{"compound": "Si3H8 adsorbed on Br-precovered (7.9 nm⁻²) Si-terminated TaSi2(10-12)", "system": "1.53 nm² cell", "method": "r2SCAN+rVV10//rev-vdW-DF2", "remark": "the same calculation in rev-vdW-DF2 missed its lab check on clean surfaces; the surface itself rearranges; an adsorbed state may be short-lived; it may split as it lands; the layer has a lower arrangement that the search missed; may include a further rebuilding of the surface", "adsorption energy, with more negative values meaning stronger binding [eV]": -0.40}
{"compound": "amorphous In-Ga-Zn-O (In:Ga:Zn = 1:3:2)", "system": "O atom (bonded to 2 In and 1 Ga at 1.83 to 2.15 Å), defect-free, quenched sample 6", "method": "HSE06 on r2SCAN geometries", "remark": "such values missed their lab check; a learned potential made the glass", "C_Q (e²qQ/h) of ¹⁷O [MHz]": 6.74}
{"compound": "aluminum nitride AlN", "system": "vacancy–scandium complex (V_N–Sc_Al), charge -2, spin 1/2, about C1 symmetry, nucleus: Al with 4 N at 1.85 to 1.90 Å, 5.28 Å from the atom with the most spin", "method": "HSE06", "remark": "the isotropic part lacks core polarization", "isotropic ²⁷Al HFCC [MHz]": 25.8, "b(²⁷Al) = (A_∥ − A_iso)/2 [MHz]": 1.48}
{"compound": "crystal of [Mo(hfac)3]", "system": "molecular crystal, space group P-3, 6 formula units per primitive cell", "method": "rev-vdW-DF2", "dens. [g/cm^3]": 2.153, "lattice constant a [Å]": 18.282, "lattice constant c [Å]": 11.462}
{"compound": "aqueous reaction H3PO4 + In(OH)2(NHInCl2(H2O))(H2O) → P(O)(OH)2(OInCl2(H2O)) + In(OH)2(NH2)(H2O)", "system": "undissociated molecules at 1 mol/L in pure water, no explicit solvent", "method": "PBE0-D3(BJ)/SMD//B3LYP-D4", "remark": "checked against only a few measurements", "free-energy change ΔG from reactants to products at 25 °C [kJ mol⁻¹]": -25.3}
{"compound": "a-In-Ga-O (cation ratio In:Ga = 2:1)", "system": "O atom (neighbours Ga at 1.85 Å (which has 4 O), Ga at 1.86 Å (4 O), In at 2.21 Å (4 O)), defect-free, quenched sample 1, 1 eV broadening, energy scale calibrated to ZnO's measured peak", "method": "LAK with a full core hole on r2SCAN geometries", "remark": "such values missed their lab check; a learned potential made the glass", "O K-edge absorption onset at a cross section of 0.25 Mb [eV]": 532.46, "O K-edge XAS centroid (528–548 eV) [eV]": 538.50, "O K-edge NEXAFS peak position (1st of 3) [eV]": 534.4, "E_peak (O K-edge XAS, 2nd of 3 peaks) [eV]": 537.1, "position of the 3rd of 3 oxygen K-edge X-ray absorption peaks [eV]": 545.0}
{"compound": "exchange reaction GaH2F(g) + AlH3(g) → GaH3(g) + AlH2F(g)", "method": "CCSD(T)//ωB97X-D3(BJ)", "remark": "not checked against measurements", "enthalpy of reaction at 298 K [kJ mol⁻¹]": -90.5}
{"compound": "molybdenum silicide MoSi2", "space_group": "I4/mmm, No. 139", "system": "V_Si–B complex, B next to 5 Si and 5 Mo, including the vacancy's formation, B taken from B2H6 with release of H2, removed Si referred to the pure element", "method": "r2SCAN", "remark": "not checked against measurements; vacancy energies converge slowly with the cell's size in this crystal", "solution energy without ZPE correction [eV]": 1.76, "solution energy E_sol including zero-point energy [eV]": 1.38}
{"compound": "Si0.5Ge0.5(100)-(2×1), with one Cl on each dimer atom", "system": "etch step (*Ge)(*Si)SiCl2 + HCl(g) → (*Ge)SiCl3 + *SiH (HCl breaking the Si-Si back bond; once the site has reacted with 1 HCl), 1.22 nm² cell", "method": "HSE06-D3(BJ)//r2SCAN+rVV10", "remark": "includes the strain of a crowded layer; its k-points omit Γ, so the gap may be too wide; one random arrangement of the alloy; other bonds change too", "calculated bandgap of the thin slab with surface states in the adsorbed-product configuration [eV]": 2.08}
{"compound": "the reaction SiH4* → SiH3* + H* on Si-terminated tetragonal WSi2(112) precovered with 14.5 O per nm²", "system": "1.24 nm² cell", "method": "RPBE//rev-vdW-DF2", "remark": "the layer has a lower arrangement that the search missed; the barrier may be too high, as the path starts above the reactants' lowest state; the surface itself rearranges; the layer rearranges into a higher form than its reference, and a lower one may exist; may include a further rebuilding of the surface", "apparent activation barrier, referenced to the gas-phase reactant [eV]": 2.64}
{"compound": "rhombohedral perovskite AlLaO3", "system": "hydrogen–fluorine complex (H_i–F_O), charge 0, C1 symmetry, local vibrational mode: the highest of 3", "method": "r2SCAN", "mode kinetic energy fraction on the defect H": 0.98, "tilt of the defect H atom's oscillation direction away from the c-axis [°]": 63}
{"compound": "reaction Ti(N(CH3)2)2Cl2* + H* → Ti(N(CH3)2)2Cl* + HCl* on Si/Ti-terminated C54-TiSi2(131) (axes a < b < c)", "method": "rev-vdW-DF2", "remark": "a reactant or product has no intact minimum", "Ti–Cl distance in the transition state, breaking bond [angstrom]": 3.61, "Cl-H separation at the saddle point for the nascent bond [angstrom]": 1.47, "magnitude of the TS imaginary frequency with the slab atoms held fixed [1/cm]": 187, "transition-state net Bader charge of the adsorbate [e]": -0.36, "ZPVE correction to the forward barrier height [eV]": -0.11}
{"compound": "NH2/NH-terminated a-Si3N4 (4.3 NH2 nm⁻², 4.3 NH nm⁻²)", "system": "etch step (*N)2(*NH)Si(NH2) + HCl(g) → (*N)(*NH)SiCl(NH2) + *NH (HCl breaking the Si-N back bond (to *N)), at the Si that starts bonded to N at 1.71, N at 1.71, N at 1.81 and N at 1.85 Å, whose 1.85 Å bond breaks, 1.16 nm² cell", "method": "r2SCAN+rVV10", "remark": "its edge-sharing tetrahedra may be unusually reactive; one patch of a glass that a learned potential made; one site of one small amorphous model; the surface is metastable, as it has a lower form", "ZPE correction to ΔE_rxn (product relative to separated reactants) [eV]": 0.19}
{"compound": "(101) surface of α-cristobalite SiO2 with 4.9 Q³ silanols/nm²", "system": "band of the Si-O stretch of O bonded to Hf and Si (mixed with the O-C stretch of CH3 bonded to O; one mode per cell) at the reacting site after the step O-H* + Hf(OMe)4 → O-Hf(OMe)3* + MeOH, 1.6 nm² cell", "method": "PBEsol", "remark": "not checked against measurements; the product may have lower forms", "IR intensity per cell from the dynamic dipole normal to the surface [km/mol]": 560}
{"compound": "a-In-Ga-O (cation ratio In:Ga = 1:2)", "system": "O atom (bonded to 2 In and 2 Ga; 3.75 Å from the defect) at interstitial H (charge +1; as a hydroxyl; nearest metals Ga at 2.4 Å, Ga at 2.5 Å, In at 3.0 Å, Ga at 3.2 Å and Ga at 3.3 Å)", "method": "LAK on r2SCAN geometries", "remark": "such values missed their lab check; a learned potential made the glass; includes a lasting rearrangement of the glass", "C_Q (e²qQ/h) of ¹⁷O [MHz]": -2.00}
{"compound": "wurtzite ZnO", "space_group": "P63mc", "system": "N on O's site, neutral, 1 unpaired electron", "method": "r2SCAN", "nitrogen–zinc distance for the 3 closest zinc neighbors [angstrom]": 1.95, "N–Zn bond-stretching stiffness for each of the 3 Zn atoms closest to N [eV/Å²]": 6.2, "N–Zn distance (4th nearest Zn atom) [angstrom]": 1.96, "bond-stretching force constant k between N and its 4th closest Zn atom [eV/Å²]": 5.6}